DFT results

formula, symmetry, observed, method, result
In5S7, C2/m, -, r2SCAN meta-GGA, "r2SCAN resistivity of a square wire of width 8 nm at room temperature, including any spin-orbit correction 62.5 μΩ cm; τ_Drude(300 K) 9.13 fs; ρ_ph(77 K) from Ziman's formula (r2SCAN, with any SOC correction) 19.17 μΩ cm; r2SCAN plasma frequency 2.21 eV; d ln ρ_e-ph/dT at room temperature (r2SCAN, SOC-corrected where applicable) 0.360 % per K; resistivity along the most resistive direction divided by that along the least resistive (r²SCAN, any spin-orbit correction included) 43.69"
LaHg2, P6/mmm, -, rev-vdW-DF2, ΔE_f -0.54 eV/atom
CdZnSn2As4, I-4, -, r²SCAN+rVV10, "lattice thermal conductivity along the a axis at room temperature from the Boltzmann transport equation with r2SCAN 10.16 W m⁻¹ K⁻¹; r2SCAN lattice thermal conductivity κ_L in the b direction at room temperature from the phonon Boltzmann equation 10.16 W m⁻¹ K⁻¹; c-axis phonon thermal conductivity κ_ph at room temperature (Boltzmann transport equation, r²SCAN meta-GGA) 10.17 W m⁻¹ K⁻¹; phonon mean free path at 50% cumulative lattice thermal conductivity at room temperature (BTE, r2SCAN) 263.8 nm; r2SCAN-BTE orientationally averaged lattice thermal conductivity at room temperature in the isotopically pure limit 10.32 W m⁻¹ K⁻¹; four-phonon (4ph) share of scattering among the phonons responsible for heat transport at room temperature from the Peierls–Boltzmann equation in r2SCAN 15.6 %"
Ni2GeO4, Fd-3m, "ordered moment 2.2 μB (spinel, for Ni, neutron diffraction)", r2SCAN meta-GGA, maximum local magnetic moment 1.65 μB; J_s 0.00 T; energy by which FM order is favored over the best competing order -5 meV per magnetic atom
V8Sn, I4/mmm, -, linear response in r²SCAN, λ_ep (r2SCAN) 0.99
Mg2PN3, Cmc21, -, r2SCAN meta-GGA, bulk modulus K 162 GPa
SrSCl, Immm, -, "HSE06, with r²SCAN's spin-orbit correction", computed photodiode band gap 3.11 eV
K2Ga4O7, C2221, -, PBE0, ΔE_f -1.90 eV/atom